crystal & symmetry & case & theory & remark & result \\
\hline
diamond cubic Si & Fd-3m & Pt on Si's site next to interstitial Na, in its lowest form at each charge & DFT-r2SCAN & the spin is unsure & V$_{rel}$ (q = 0) 13.1 Å3; lower bound over defect orientations of the formation energy change per unit tensile biaxial strain in the (001) plane, defect charge 0 -214 meV/%; largest (most positive or least negative) strain derivative of the formation energy among defect orientations, (001) biaxial tension, q = 0 -43 meV/%; dE_f/dε for uniaxial stress ∥ [110] (ε > 0 in tension, q = 0, min. over orientations) -134 meV/%; strain derivative of the defect formation energy for uniaxial stress along [110] (tensile strain positive), charge state 0, maximum over defect orientations -20 meV/% \\
hexagonal La$_2$O$_3$ & - & Ge$_{\mathrm{La}}$-Zr$_{\mathrm{La}}$ complex, in its lowest form at each charge & DFT-r2SCAN & not checked against measurements & relaxation volume of the defect with charge +2, electron chemical potential at the VBM -5.4 Å3; relaxation volume in charge state +2 with the Fermi level at the conduction band minimum -4.8 Å3; change in formation energy per unit tensile biaxial strain in the (001) plane for charge state +2 with the Fermi level at the valence band maximum 421 meV/%; strain sensitivity of the defect formation energy under [100] uniaxial tensile stress, signed minimum over orientations (q = +2, Fermi level at VBM) 79 meV/%; maximum strain derivative of the defect formation energy over orientations, uniaxial tension along [100], charge state +2, Fermi level at the VBM 81 meV/% \\
3C-SiC & F-43m & P on Si's site next to a vacancy of Si, in the lowest form on its migration path & DFT-HSE06 & a rival form or path lies close; not checked against measurements & V$_{rel}$ (q = 0) -9.4 Å3 \\
zinc-blende AlAs & F-43m & interstitial Ca, in the lowest form on its migration path & DFT-PBEsol & not checked against measurements & relaxation volume of the defect with charge +2, electron chemical potential at the VBM 22.1 Å3; relaxation volume in charge state +2 with the Fermi level at the conduction band minimum 14.6 Å3 \\
cubic Y2O3 & Ia-3 & Si on Y's site next to interstitial O, in its lowest form at each charge & DD-r2SCAN & the pair may not be bound; not checked against measurements & relaxation volume of the defect with charge -3, electron chemical potential at the VBM 9.7 Å3; relaxation volume in charge state -3 with the Fermi level at the conduction band minimum -4.3 Å3; lowest (most negative or least positive) strain derivative of the formation energy among defect orientations, (001) biaxial tension, charge state -3, Fermi level at the valence band maximum -166 meV/%; max. slope of formation energy vs. (001) biaxial tensile strain across orientational variants of the defect, q = -3, E$_F$ = VBM -54 meV/%; strain sensitivity of the defect formation energy under [110] uniaxial tensile stress, signed minimum over orientations (q = -3, Fermi level at VBM) -120 meV/%; maximum strain derivative of the defect formation energy over orientations, uniaxial tension along [110], charge state -3, Fermi level at the VBM 35 meV/% \\
monoclinic HfO$_2$ & - & Mg$_{\mathrm{Hf}}$-Ti$_{\mathrm{Hf}}$ complex, in its lowest form at each charge & DD-r2SCAN & the pair may not be bound; not checked against measurements & relaxation volume of the defect with charge -3, electron chemical potential at the VBM 4.0 Å3; relaxation volume in charge state -3 with the Fermi level at the conduction band minimum 0.3 Å3 \\
alpha-Al2O3 & R-3c & Y on Al's site next to interstitial H, in its lowest form at each charge & DFT-HSE06 & not checked against measurements & relaxation volume of the defect with charge -1, electron chemical potential at the VBM 18.2 Å3; relaxation volume in charge state -1 with the Fermi level at the conduction band minimum 10.0 Å3; change in formation energy per unit tensile biaxial strain in the (001) plane for charge state -1 with the Fermi level at the valence band maximum -652 meV/%; rate of change of formation energy with axial tensile strain, stress applied along [100] only, charge -1, electron chemical potential at the valence band maximum -228 meV/% \\
cubic diamond (C) & - & Be$_{\mathrm{C}}$-H$_{\mathrm{i}}$ complex, in its lowest form at each charge & DD-r2SCAN & - & V$_{rel}$ (q = 0) 6.3 Å3; lower bound over defect orientations of the formation energy change per unit tensile biaxial strain in the (001) plane, defect charge 0 -347 meV/%; largest (most positive or least negative) strain derivative of the formation energy among defect orientations, (001) biaxial tension, q = 0 -289 meV/%; dE_f/dε for uniaxial stress ∥ [110] (ε > 0 in tension, q = 0, min. over orientations) -211 meV/%; strain derivative of the defect formation energy for uniaxial stress along [110] (tensile strain positive), charge state 0, maximum over defect orientations -90 meV/% \\